Simulation summary

Within PW6B95-D3(BJ)//ωB97X-D3(BJ), the reaction of SnH(CH3)3 with H2 to form SnH2(CH3)2 and CH4 in the gas phase is found to have an enthalpy change of the reaction at 298 K of -35.8 kJ mol⁻¹.
Within CCSD(T)//ωB97X-D3(BJ), the bimolecular oxidative-addition reaction between Ru(CO)3(g) and HBr(g) producing RuHBr(CO)3(g) (remark: the same calculation in ωB97M-V missed its lab check on transition metals' reaction enthalpies) is found to have an enthalpy change of the reaction at 298 K of -227.0 kJ mol⁻¹.
Within ωB97M-V//ωB97X-D3(BJ), the gas-phase ligand exchange RhCl(CO)2 + Ga(CH3)3 → Rh(CH3)(CO)2 + Ga(CH3)2Cl (remark: not checked against measurements) is found to have an enthalpy change of the reaction at 298 K of -11.6 kJ mol⁻¹, a ΔG_r at 1 bar and 100 °C of -14.4 kJ mol⁻¹, a ΔG_r at 1 bar and 200 °C of -15.3 kJ mol⁻¹, a ΔG_r at 1 bar and 300 °C of -16.2 kJ mol⁻¹ and a ΔG_r at 1 bar and 400 °C of -17.1 kJ mol⁻¹.
Within ωB97M-V//ωB97X-D3(BJ), the gas-phase reaction MoOCl4 + Si(OCH3)(OSiH3)3 → Mo(OSi(OSiH3)3)(CH3O)Cl4 (second reactant: a molecular model of a methoxy group; surface modeled: silica) (remark: not checked against measurements) is found to have an enthalpy change of the reaction at 298 K of -11.5 kJ mol⁻¹, a ΔG_r at 1 bar and 100 °C of 68.7 kJ mol⁻¹, a ΔG_r at 1 bar and 200 °C of 90.1 kJ mol⁻¹, a ΔG_r at 1 bar and 300 °C of 111.3 kJ mol⁻¹ and a ΔG_r at 1 bar and 400 °C of 132.3 kJ mol⁻¹.
Within PW6B95-D3(BJ)//ωB97X-D3(BJ), the homogeneous gas reaction Nb(CH3)3Cl2 + H → Nb(CH2)(CH3)2Cl2 + H2 (abstraction by H) (remark: the same calculation in ωB97M-V missed its lab check on transition metals' reaction enthalpies; a species has a lower, rearranged form) is found to have an enthalpy change of the reaction at 298 K of -31.4 kJ mol⁻¹.
Within r2SCAN-D4//ωB97X-D3(BJ), the reaction of IrCl3 with HCOOH to form Ir(HCOO)Cl2 and HCl in the gas phase (remark: the same calculation in ωB97M-V missed its lab check on transition metals' reaction enthalpies; strong spin-orbit coupling is left out) is found to have an enthalpy change of the reaction at 298 K of -30.0 kJ mol⁻¹.
Within ωB97M-V//ωB97X-D3(BJ), the gas-phase abstraction Ir(acac)3 + H → Ir(CH3C(O)CHC(CH2)O)(acac)2 + H2 (acac: acetylacetonate) (remark: this method missed its lab check on transition metals' reaction enthalpies) is found to have an enthalpy change of the reaction at 298 K of -35.5 kJ mol⁻¹, a ΔG_r at 1 bar and 100 °C of -45.8 kJ mol⁻¹, a ΔG_r at 1 bar and 200 °C of -49.2 kJ mol⁻¹, a ΔG_r at 1 bar and 300 °C of -52.8 kJ mol⁻¹ and a ΔG_r at 1 bar and 400 °C of -56.5 kJ mol⁻¹.
the reaction of In(NH2)2F with NH3 to form In(NH2)3 and HF in the gas phase was studied in PBE0-D3(BJ)//ωB97X-D3(BJ), where its enthalpy change of the reaction at 298 K equals 60.8 kJ mol⁻¹.
the gas-phase ligand exchange WH3Cl3 + AlH3 → WH4Cl2 + AlH2Cl was studied in PW6B95-D3(BJ)//ωB97X-D3(BJ) (remark: not checked against measurements), where its enthalpy change of the reaction at 298 K equals -52.5 kJ mol⁻¹.
the reaction of Nb(CH3)3Cl2 with N2H4 to form Nb(NH2NH)(CH3)2Cl2 and CH4 in the gas phase was studied in PBE0-D3(BJ)//ωB97X-D3(BJ) (remark: the same calculation in ωB97M-V missed its lab check on transition metals' reaction enthalpies), where its enthalpy change of the reaction at 298 K equals -157.5 kJ mol⁻¹.
the protolytic ligand exchange Al(CH3CH(CH3)O)(CH3)(OH) + H2O → Al(CH3CH(CH3)O)(OH)2 + CH4 in the gas phase was studied in CCSD(T)//ωB97X-D3(BJ), where its enthalpy change of the reaction at 298 K equals -133.3 kJ mol⁻¹.
Within PW6B95-D3(BJ)//ωB97X-D3(BJ), the gas-phase ligand-exchange reaction MoCl4 + Al(C2H5)3 → Mo(C2H5)Cl3 + Al(C2H5)2Cl (remark: not checked against measurements) is found to have an enthalpy change of the reaction at 298 K of -77.6 kJ mol⁻¹.
the gas-phase ligand-exchange reaction NiCl2 + AlI3 → NiClI + AlClI2 was studied in PW6B95-D3(BJ)//ωB97X-D3(BJ) (remark: not checked against measurements), where its enthalpy change of the reaction at 298 K equals -28.5 kJ mol⁻¹.
the reaction of BCl3 with HBr to form BBrCl2 and HCl in the gas phase was studied in r2SCAN-D4//ωB97X-D3(BJ), where its enthalpy change of the reaction at 298 K equals 12.0 kJ mol⁻¹.
the reaction of SiF4 with CH3CH(CH3)OH to form SiF3OCH(CH3)2 and HF in the gas phase was studied in r2SCAN-D4//ωB97X-D3(BJ), where its enthalpy change of the reaction at 298 K equals 26.7 kJ mol⁻¹.
Within PW6B95-D3(BJ)//ωB97X-D3(BJ), the gas-phase ligand-exchange reaction NbH2Cl3 + BH3 → NbH3Cl2 + BH2Cl (remark: not checked against measurements) is found to have an enthalpy change of the reaction at 298 K of 30.6 kJ mol⁻¹.
Within ωB97M-V//ωB97X-D3(BJ), the gas-phase protolysis Ta(CH3O)5 + HI → Ta(CH3O)4I + CH3OH (remark: this method missed its lab check on transition metals' reaction enthalpies) is found to have an enthalpy change of the reaction at 298 K of -19.7 kJ mol⁻¹, a ΔG_r at 1 bar and 100 °C of -22.6 kJ mol⁻¹, a ΔG_r at 1 bar and 200 °C of -23.4 kJ mol⁻¹, a ΔG_r at 1 bar and 300 °C of -24.2 kJ mol⁻¹ and a ΔG_r at 1 bar and 400 °C of -24.9 kJ mol⁻¹.
Within PW6B95-D3(BJ)//ωB97X-D3(BJ), the reaction of WCl2F3 with HF to form WClF4 and HCl in the gas phase (remark: the same calculation in ωB97M-V missed its lab check on transition metals' reaction enthalpies; strong spin-orbit coupling is left out) is found to have an enthalpy change of the reaction at 298 K of -5.1 kJ mol⁻¹.
the gas-phase silylation MgCp2 + SiH4 → Mg(SiH3)Cp + CpH was studied in r2SCAN-D4//ωB97X-D3(BJ) (remark: not checked against measurements), where its enthalpy change of the reaction at 298 K equals 131.4 kJ mol⁻¹.
Within CCSD(T)//ωB97X-D3(BJ), the gas-phase reaction between SiF4 and GeH2 yielding the insertion product GeH2FSiF3 is found to have an enthalpy change of the reaction at 298 K of -55.1 kJ mol⁻¹.
Within r2SCAN-D4//ωB97X-D3(BJ), the gas-phase ligand exchange SiH(N(CH3)2)3 + Zn(C2H5)2 → Si(CH2CH3)(N(CH3)2)3 + ZnH(C2H5) (remark: not checked against measurements) is found to have an enthalpy change of the reaction at 298 K of -26.3 kJ mol⁻¹.
Within r2SCAN-D4//ωB97X-D3(BJ), the gas-phase ligand-exchange reaction HfI4 + GeH4 → HfHI3 + GeH3I (remark: not checked against measurements) is found to have an enthalpy change of the reaction at 298 K of 117.9 kJ mol⁻¹.
the gas-phase protolysis Ta(N(CH3)2)5 + N2H4 → Ta(N(CH3)2)4(NH2NH) + HN(CH3)2 was studied in PBE0-D3(BJ)//ωB97X-D3(BJ) (remark: the same calculation in ωB97M-V missed its lab check on transition metals' reaction enthalpies), where its enthalpy change of the reaction at 298 K equals -20.5 kJ mol⁻¹.
Within PBE0-D3(BJ)//ωB97X-D3(BJ), the reaction of Al(CH3)2Cl with CH3CH2OH to form Al(CH3CH2O)(CH3)2 and HCl in the gas phase is found to have an enthalpy change of the reaction at 298 K of 32.7 kJ mol⁻¹.